{"formula": "amorphous La2Si2O7", "case": "reaction Si-O + H2S → Si-SH + H-O of one molecule with one Si-O bond, at one 1.65 Å bond picked for a low transition state, with the attacked Si bonded to 4 O, and the leaving O to 1 Si and 2 La at angles of 96° and 108° to the bond", "xc": "r2SCAN+rVV10", "remark": "this method missed its lab check on reaction energies; a learned potential made the glass; other bonds change too; the search is unsure in glasses with a metal; the molecule falls apart with no barrier; the attacked bond doesn't fully break", "ΔG_rxn (25 °C, each gas at 1 bar) [eV]": 1.47, "ΔG_rxn (400 °C, each gas at 1 bar) [eV]": 2.13, "ΔG_rxn (900 °C, each gas at 1 bar) [eV]": 2.96}
{"formula": "the aqueous cleavage of the In-As bond of In(OH)2(H2O)-AsH2 (a cluster model of InAs) by HF", "case": "1 further explicit water, etchant at 1 mol/L, a path on which the metal first binds the new group", "xc": "ωB97M-V/C-PCM//B3LYP-D4", "remark": "this method missed its lab check; includes the metal's uptake of water; the metal may hold too few waters", "Gibbs free energy of the reactant complex relative to the separated reactants at 25 °C [kJ mol⁻¹]": -5.7, "activation free energy ΔG‡ from the isolated reactants to TS1 at 25 °C (H transfer with formation of the In-F bond) [kJ mol⁻¹]": 9.3, "G_rel of the 1st intermediate (intact bond, new metal-bound group other than H2O, T = 25 °C, referenced to separated reactants) [kJ mol⁻¹]": -35.9, "Gibbs free energy of TS2 (3 H transfers) relative to the separated reactants at 25 °C [kJ mol⁻¹]": 79.2, "ΔG(IM2) relative to isolated reactants (bond unbroken, new metal-bound group other than H₂O, T = 25 °C) [kJ mol⁻¹]": 31.6, "Gibbs free energy of TS3 (In-As bond cleavage) relative to the separated reactants at 25 °C [kJ mol⁻¹]": 21.6}
{"formula": "H_O in a-InLaO (In:La = 5:1)", "case": "average over sites", "xc": "HISS", "remark": "a learned potential made the glass; not checked against measurements", "reaction energy of H2 gas with the vacancy to fill it, per H atom, charge 0 empty and +1 filled, Fermi level at the conduction band edge (CBM), negative if favorable [eV]": -0.15, "reaction energy of H2 gas with the vacancy to fill it, per H atom, charge +2 empty and +1 filled, Fermi level at the conduction band edge (CBM), negative if favorable [eV]": -0.61}
{"formula": "indium zinc oxide (amorphous, 2 In per 1 Zn)", "case": "O atom (bonded to 2 In and 2 Zn at 1.90 to 2.46 Å), defect-free, melt-quenched sample 8", "xc": "r2SCAN with semicore states", "remark": "such values missed their lab check; a learned potential made the glass", "C_Q(¹⁷O) [MHz]": 3.19}
{"formula": "bare Mo(110)", "case": "surface Mo atom (bonded to 10 Mo, and to C of the adsorbate; level with the adsorbate-free surface's top heavy atom; one of 3 alike) beside intact adsorbed CoCp2, coverage 0.89 per nm²", "xc": "r2SCAN+rVV10", "remark": "partly dissociated, with a bond stretched by over 18%", "shortest Mo–Mo bond length [Å]": 2.68, "upper end of the Mo–Mo bond-length range [Å]": 3.18, "Mo–C(ads) bond length [Å]": 2.16}
{"formula": "indium gallium oxide (amorphous, 1 In per 1 Ga)", "case": "O atom (bonded to 2 In and 1 Ga; 2.79 Å from the defect) at interstitial H (charge -1; as H on metal; nearest metals In at 1.7 Å, Ga at 2.7 Å, In at 2.8 Å, Ga at 2.8 Å and Ga at 3.4 Å)", "xc": "HSE06 on r2SCAN geometries", "remark": "such values missed their lab check; a learned potential made the glass; usually not the lowest form at this charge", "C_Q(¹⁷O) [MHz]": 5.23}
{"formula": "HfZrO4", "sg": "#7", "case": "Ta substituting for Hf (Ta_Hf), polar orthorhombic phase, Hf and Zr in alternate (001) planes, charge -2, spin 1/2, about C1 symmetry, nucleus: Ta with 6 O at 2.06 to 2.36 Å, part of the defect and with the most spin", "xc": "PBEsol on HSE06 geometries", "remark": "transition-metal guests' couplings missed their lab check; this charge is never the stable one; the orbital term is left out, and may be large; the isotropic part lacks core polarization", "dipolar hyperfine coupling constant of ¹⁸¹Ta (T in A∥ = a_iso + 2T) [MHz]": 44.2}
{"formula": "AlH(CH3)2* → Al(CH3)2* + H* on Al/Cu-terminated θ-CuAl2(101)", "xc": "r2SCAN+rVV10//rev-vdW-DF2", "remark": "this method puts whole depositions too far uphill", "reaction energy for separately adsorbed reactants and products [eV]": -0.16}
{"formula": "the reaction IrCp(CO)2* → Ir(cyclo[CCHCHCHCH])(CO)2* + H* on Ir(211) precovered with 5.5 H per nm²", "case": "1.82 nm² cell", "xc": "rev-vdW-DF2", "carbon-hydrogen distance in the activated complex (bond being broken) [Å]": 1.59, "magnitude of the imaginary frequency at the transition state in the rigid-slab approximation [cm^-1]": 827, "net Bader charge of the adsorbate at the transition state [e]": -0.15, "zero-point energy correction to the forward activation energy [eV]": -0.16}
{"formula": "the gas-phase insertion AlH(CH3)2 + SiHCl → AlH(SiHClCH3)(CH3)", "xc": "ωB97X-D3(BJ)", "first reactant's reacting Al–C bond length [Å]": 1.95, "Al–C Mayer bond order in the first reactant (reacting bond)": 1.06, "q(Al) (Hirshfeld, reactant 1) [e]": 0.55}
{"formula": "gaseous Ni(dmamp)2", "case": "name: bis(1-dimethylamino-2-methyl-2-propoxo)nickel", "xc": "binary-encounter-Bethe (BEB) theory on G0W0 levels//ωB97X-D3(BJ)", "remark": "not checked against measurements", "50 eV total electron ionisation (EI) cross-section [Å²]": 45.0, "70 eV total electron ionisation (EI) cross-section [Å²]": 48.3, "100 eV total electron ionisation (EI) cross-section [Å²]": 47.8, "200 eV total electron ionisation (EI) cross-section [Å²]": 39.2, "500 eV total electron ionisation (EI) cross-section [Å²]": 23.8, "1000 eV total electron ionisation (EI) cross-section [Å²]": 14.7}
{"formula": "gaseous CHI2", "case": "name: diiodomethyl radical", "xc": "G0W0@ωB97X-D3(BJ)//ωB97X-D3(BJ)", "remark": "not checked against measurements", "ionization energy of occupied level 1, counted from the highest, degenerate levels grouped [eV]": 8.1, "ionization energy of occupied level 2, counted from the highest, degenerate levels grouped [eV]": 9.8, "ionization energy of occupied level 3, counted from the highest, degenerate levels grouped [eV]": 10.3, "ionization energy of occupied level 4, counted from the highest, degenerate levels grouped [eV]": 11.2, "ionization energy of occupied level 5, counted from the highest, degenerate levels grouped [eV]": 12.3, "ionization energy of occupied level 6, counted from the highest, degenerate levels grouped [eV]": 13.0}
{"formula": "amorphous HfO2 with 6.7 OH per nm², then with OH replaced by F at 1.7 per nm²", "case": "recoil ejection of HfF from the surface, surface-normal impulse toward the vacuum on all of HfF, linked to the slab by 5 Hf–O bonds, its Hf located 3.22 Å below the uppermost atom, 1.19 nm² cell at 0 K", "xc": "r2SCAN+rVV10 on r2SCAN geometries", "remark": "not checked against measurements; a learned potential made the glass", "rigid separation energy of neutral HfF from the surface (no atoms relaxed) [eV]": 20.13}
{"formula": "amorphous 10:1:1 indium-gallium-zinc oxide", "case": "In atom (with a share of the trapped electrons; neighbours O at 2.15, 2.16, 2.26 and 2.28 Å; nearest metal In at 3.10 Å; 4.09 Å from the defect) at interstitial H (charge -1; as a hydroxyl; nearest metals In at 2.7 Å, In at 2.8 Å, Zn at 2.9 Å, In at 3.2 Å and In at 3.3 Å)", "xc": "HSE06 on r2SCAN geometries", "remark": "such values missed their lab check, which had only other elements; a learned potential made the glass; it may ionize in a larger cell; metals trap two of the electrons, and in HSE06 such forms are almost never as stable as charge +1", "quadrupole coupling constant C_Q of ¹¹⁵In [MHz]": -205, "EFG asymmetry parameter η": 0.50}
{"formula": "sapphire (Al2O3)", "case": "C-Y pair (C_Al–Y_Al), charge +2, spin 1/2, about C1 symmetry, nucleus: C with 3 O at 1.29 to 1.30 Å, part of the defect, 2.99 Å from the atom with the most spin", "xc": "hybrid DFT (HSE06)", "principal ¹³C hyperfine coupling constant of smallest magnitude [MHz]": -0.60, "intermediate-magnitude principal value of the ¹³C hyperfine tensor [MHz]": -0.70, "largest-magnitude principal component of the carbon-13 HFC tensor [MHz]": 1.18, "core-polarization contribution to the ¹³C isotropic hyperfine coupling constant [MHz]": -0.01}
{"formula": "wurtzite GaN", "sg": "P63mc", "case": "Al on Ga's site next to interstitial N, charge +2, C1 symmetry, local vibrational mode: the 2nd highest of 8", "xc": "DFT (r2SCAN)", "Δω_harm (¹⁴N → ¹⁵N at an N site 1.84 Å from the defect Al) [cm^-1]": -8.0}